Crystal & Space group & Functional & Bulk modulus B under hydrostatic conditions [GPa] \\
\hline
ordered Ge$_{0.125}$Si$_{0.875}$ & P-43m & r2SCAN, under hydrostatic pressure & 94 \\